Calculated properties

formula, system, theory, remark, result
otherwise H-covered 4H-SiC(000-1) with bilayer steps, "reaction C2H4(g) → C2H4* (addition to dangling bonds; one C atom bonds to each site) at an atom of a step's edge and a top atom bonded to it (bare Si and bare C), 2.62 nm² cell", rev-vdW-DF2//r2SCAN+rVV10, r2SCAN+rVV10 missed its lab check on barriers, activation barrier (from the adsorbed state) 0.13 eV; transition-state energy (relative to the separated reactants) -0.19 eV; reverse barrier 2.09 eV; overall barrier (largest rise from any state to a later one) 0.13 eV
α-cristobalite SiO2(101) with surface densities of 2.4 × 10^14 cm⁻² OSiMe3 and 2.4 × 10^14 cm⁻² OH, "etch step (*O)Si(CH3)3 + HF(g) → *OH + SiF(CH3)3(g) (HF breaking the last Si-O back bond), simulation cell with a 1.63 nm² cross-section parallel to the surface", HSE06-D3(BJ)//r2SCAN+rVV10, r2SCAN+rVV10 missed its lab check on barriers, activation barrier (from the adsorbed state) 1.41 eV; transition-state energy (relative to the separated reactants) 0.88 eV; reverse barrier (from the adsorbed products) 1.74 eV
otherwise hydrogen-terminated Si(001) 2x1 surface, "reaction SbH3(g) → SbH2* + H* (dissociative adsorption) at the two atoms of one dimer (bare Si and bare Si), cell cross-section 2.36 nm² parallel to the surface", RPBE//r2SCAN+rVV10, r2SCAN+rVV10 missed its lab check on barriers, activation barrier (from the adsorbed state) 0.43 eV; transition-state energy (relative to the separated reactants) 0.17 eV; reverse barrier 2.30 eV
Cu2O(100) with 5.6 bridging OH per nm² (a model of copper's native oxide), "reaction O-H* + MoCp2H2 → O-MoH2(C5H5)* + CpH (with that O pulled off the surface; MoCp2H2 = bis(cyclopentadienyl)dihydridomolybdenum), 1.43 nm² cell", rev-vdW-DF2//r2SCAN+rVV10, r2SCAN+rVV10 missed its lab check on barriers, activation barrier (from the adsorbed state) 1.87 eV; transition-state energy (relative to the separated reactants) 1.01 eV